Task: estimate the RPBE-D3//r2SCAN+rVV10 result for atomic O adsorbed on α-cristobalite SiO2(101) with 4.9 F per nm² (coverage 0.61 per nm²) (remark: not checked against measurements; a bond of the surface opens).
Answer: E_ads (negative for stable adsorption) -1.08 eV and E(adsorbate/surface) − E(surface) − ½E(O2) 1.81 eV

Q: What does r2SCAN give for the vacancy-magnesium pair (V_O–Mg_Zn) in indium gallium zinc oxide (InGaZnO4) (space group #10) (with its cations ordered, on the O site with 3 In + 1 Zn neighbours at a mean 2.12 Å, net spin 1 μB at charge +1 and 0 μB at charge 0, in a metastable form at charge 0) (remark: one charge is never the lowest (negative U); the pair isn't bound at some charges; such barriers missed their lab check, and real ones can be far lower)?
A: The ΔEb for electron capture, q = +1 (classical, from potential energy curves along the configuration coordinate) is 0.10 eV, the Marcus barrier for electron capture in charge state +1 is 0.10 eV, the Eb,p (classical, CC diagram, q = 0 before capture) is 0.17 eV and the Marcus barrier for valence-band hole capture by the 0 charge state is 0.23 eV.

Q: What does B3LYP-D4/C-PCM give for the second transition state in the aqueous cleavage of the Zn-O bond of Zn(OH)(H2O)2-OZn(OH)(H2O)2 (a cluster model of an oxide of In, Ga, Zn or Sn, such as IGZO or ITO) by H2SO4 (3 further explicit waters, etchant at 1 mol/L, its parts already together, a path on which the metal first binds the new group; at this point: Zn-O breaks and H transfer)?
A: The zinc–oxygen separation along the bond to the leaving group is 2.682 Å and the modulus of the imaginary frequency ωi is 98 cm^-1.

Q: What does r2SCAN+rVV10 give for the reaction Ta(NMe2)5 → Ta(NMe2)4* + NMe2* (Ta(NMe2)5 = pentakis(dimethylamido)tantalum) at a full inhibitor layer of bis(dimethylamino)dimethylsilane (bound by SiMe2(NMe2)2 → SiC4H12N* + C2H6N*; 1.3 per nm²) on W(110) (clean surface) (1.48 nm² cell) (remark: the inhibitors move aside, over an unknown barrier)?
A: The atoms-in-molecules (AIM) charge of the reacting W atom at the transition state is 0.26 e, the atoms-in-molecules (AIM) charge of the reacting Ta atom at the transition state is 2.49 e and the atoms-in-molecules (AIM) charge of the reacting N atom at the transition state is -1.17 e.